DFT results

We ran r2SCAN + harmonic transition-state theory on Si• with Ge, O and Si back bonds near the interface of HfO2/SiO2 on Si0.75Ge0.25(001) coherently strained to Si (0.6 Å into the Si0.75Ge0.25 from interface 1, the upper (001) face of Si0.75Ge0.25 against SiO2, total charge 0, reaction: Si-H + H2O → Si-OH + H2) (remark: one path at one site in one model; the products have a lower arrangement; only H's modes are counted, with one too many at the saddle; no tunnelling; not checked against measurements) and found that its hydrogen-to-deuterium isotope effect on the backward reaction rate at 125 °C is 0.5 and its hydrogen-to-deuterium isotope effect on the backward reaction rate at 400 °C is 0.8. When the ligand transfer O* + SOCl2 → O-SOCl* + Cl*, which hands Cl to a top Zn atom (originally bonded to 3 O) on wurtzite-type ZnO(10-10), clean surface (1.34 nm² slab cell) is calculated with rev-vdW-DF2//r2SCAN+rVV10 (remark: not checked against measurements), the initial-state adsorption energy E_ads (negative values indicate binding) is -0.88 eV, the energy change from the separated reactants to the product is -2.55 eV and the ΔE (separated reactants → product, best site) is -2.68 eV. We ran r2SCAN-D4//ωB97X-D3(BJ) on the gas-phase dissociative ionization e⁻ + Mo(MeCp)(NO) → Mo(NO) + MeCp⁺ + 2 e⁻ (remark: not checked against measurements; a ground state's spin is unsure) and found that its thermodynamic threshold energy at 0 K is 11.20 eV. We ran DFT-PBEsol on rock-salt-structured MgO with Mg-site Be substitution (1 in 16 f.u.) ((111) film at -2% biaxial strain, space group Cm, pseudocubic axes a ≤ b ≤ c, single domain at 0 K and fixed strain) (remark: the same calculation in r2SCAN+rVV10 missed its lab check; r2SCAN+rVV10 misses the rise in permittivity seen in real (Be,Mg)O films) and found that its static relative permittivity εr (lowest principal value) is 9.50, its middle eigenvalue of ε_static is 9.67 and its static relative permittivity εr (maximum principal value) is 10.6. When the Al_As defect in α-As2Se3 (occupying the 4e lattice site, which has 3 selenium nearest neighbours at 2.42 Å on average, with atoms exchanged with the pure elemental phases) is calculated with rev-vdW-DF2 with HSE06 band edges (remark: not checked against measurements), the formation energy with the Fermi level at midgap is -1.19 eV and the ground-state defect charge for EF − EV = Eg/2 is 0.00 e. We ran DFT (LDA) on P42/nmc-phase HfO2 whose cation sites are 3.12% Sr and whose O sites are 1.56% vacant, the vacancies compensating the dopant (εxx = εyy = +3% referred to the polar phase's (111) plane, this phase's own lowest-energy orientation, one SQS realization, Hf31SrO63) (remark: not checked against measurements; the tetragonal cell is distorted, and is tetragonal only on average) and found that its minimum pseudocubic lattice parameter is 5.081 Å, its second-longest pseudocubic lattice parameter is 5.099 Å and its longest pseudocubic lattice parameter is 5.152 Å. When electron-impact ion-pair formation from gas-phase SiCl2BrI giving SiCl2Br⁺ and I⁻ is calculated with CCSD(T)//ωB97X-D3(BJ) (remark: not checked against measurements), the thermodynamic threshold energy at 0 K is 7.81 eV. When m-phase ZrO2 (P21/c) containing gallium at 6.25% and vanadium at 6.25% of all cations (unstressed, disorder represented by a single Zr28Ga2V2O64 quasirandom cell) is calculated with r2SCAN+rVV10 (remark: not checked against measurements), the minimum pseudocubic lattice parameter is 5.110 Å, the second-longest pseudocubic lattice parameter is 5.142 Å and the longest pseudocubic lattice parameter is 5.348 Å.